First-principles data

| Formula | Space group | System | Theory | Remark | Result |
|---|---|---|---|---|---|
| high tridymite (silica) | - | uniaxial strain ε = +1.2% along [11-20] | LAK | doubtful | orientationally averaged effective hole mass (harmonic average) 1.669 m₀ |
| monoclinic Sn3CdO4 | Cm | - | rev-vdW-DF2 | - | orientationally averaged effective hole mass (harmonic average) 1.521 m₀ |
| tetragonal HfGeSi2O8 | I-4m2 | - | DFT (LDA) | - | orientationally averaged effective hole mass (harmonic average) 2.081 m₀ |
| TaNbO5 | P2/m | - | LAK | - | orientationally averaged effective hole mass (harmonic average) 1.743 m₀ |
| MgCdZn2O4 | R3m | - | PBE+D3(BJ) | - | orientationally averaged effective hole mass (harmonic average) 0.599 m₀ |
| Zn6GaAl3O12 | Cm | +2% biaxial strain in the (001) plane | DFT-PBEsol | - | orientationally averaged effective hole mass (harmonic average) 1.233 m₀; E_strain 5.738 meV atom⁻¹; average in-plane stress (σxx + σyy)/2 (tensile > 0) 4.559 GPa |
| monoclinic Cd6TeS2Se3 | C2 | - | DFT-PBEsol | - | orientationally averaged effective hole mass (harmonic average) 0.169 m₀ |
| HfTiO4 | C2/m | -1.6% biaxial strain in the (001) plane | DFT-PBEsol | doubtful | orientationally averaged effective hole mass (harmonic average) 1.826 m₀; E_strain 6.055 meV atom⁻¹ |
| monoclinic Cd3HgZnS5 | Cm | - | DFT-PBEsol | - | orientationally averaged effective hole mass (harmonic average) 0.254 m₀; modulus of rigidity (Hill average) 19.62 GPa; VRH Young's modulus 53.38 GPa; Poisson's ratio (Hill) 0.360; speed of sound (longitudinal, polycrystalline) 4.090 km/s |
| monoclinic LaYTa2O8 | P2 | - | DFT-PBEsol | - | orientationally averaged effective hole mass (harmonic average) 2.041 m₀ |
| monoclinic magnesium titanate (MgTiO3) | C2/m | +2% biaxial strain parallel to (001) | rSCAN | - | orientationally averaged effective hole mass (harmonic average) 2.706 m₀ |
| rhombohedral In3Ga2P4As | R3m | uniaxial strain ε = -1.5% along [0001] | DFT-PBE | - | orientationally averaged effective hole mass (harmonic average) 0.167 m₀; E_strain 2.035 meV atom⁻¹; longitudinal stress in uniaxial tension (+) or compression (−) -1.706 GPa |